Simulation summary

[LDA] IrPt3Si8 (space group Pm-3m): lowest optical-branch frequency at the BZ center (negative for an imaginary mode) = 105.2 cm-1
[r2SCAN] Sc2TiAlC (space group P4/mmm): calculated density = 3.482 g/cm³, mean NN distance = 2.355 angstrom, a = 4.461 angstrom, lattice constant c = 4.237 angstrom, average distance from the Ti site to its 2 nearest neighbors = 2.118 angstrom
[HSE06] Cu4P (space group I4/m): theoretical E_gap = 0.00 eV
[PBEsol] Pb3SnO (space group Pm-3m): electronic density of states near the Fermi level (within about 0.4 eV) = 0.283 states/eV per atom